DFT results

crystal, symmetry, method, result
Ir4BeAl3, Im-3m, DFT-PBEsol, mass per unit volume 13.99 g cm⁻³; DOS at EF 0.13 per eV per atom
K2Sn2O3, R32, DFT-r2SCAN, "high-frequency dielectric constant 4.61; lowest optic-mode frequency ω_opt,min 30 cm^-1; maximum zone-center phonon frequency with LO-TO splitting 748 cm^-1; ν(K) for oscillation in unison with its own images 121 cm^-1"